gaseous nHexNH2, name: hexylamine | ωB97M-V//ωB97X-D3(BJ) | N 2p character of the orbital vacated on vertical ionization: 73 % | H 1s character of the orbital vacated on vertical ionization: 13 % | C 2p character of the orbital vacated on vertical ionization: 7 % | N 2s character of the orbital vacated on vertical ionization: 6 % | r_rms (ionized orbital, vertical ionization): 1.4 angstrom
gaseous Sn(OH)(Me-amd), name: (N,N'-dimethylacetamidinato)(hydroxo)tin | ωB97M-V//ωB97X-D3(BJ) | N 2p character of the orbital vacated on vertical ionization: 86 % | H 1s character of the orbital vacated on vertical ionization: 10 % | r_rms (ionized orbital, vertical ionization): 1.8 angstrom
gaseous Ga(NCO)3, name: tris(isocyanato)gallium | ωB97M-V//ωB97X-D3(BJ) | N 2p character of the orbital vacated on vertical ionization: 62 % | O 2p character of the orbital vacated on vertical ionization: 34 % | r_rms (ionized orbital, vertical ionization): 2.6 angstrom